DFT results

Calculations on Ir self-diffusion along the coincidence interface of Ir(111) with Ta-terminated WC-type TaN(0001) (matched at 16:13 surface cells, rotated by 13.9°, TaN strained by 2.7% and 2.7%) with DFT-PBEsol (remark: the same calculation in r2SCAN missed its lab check; an idealized interface) yield an energy required to form an Ir vacancy of 1.25 eV and a self-interstitial formation energy in Ir of 4.17 eV.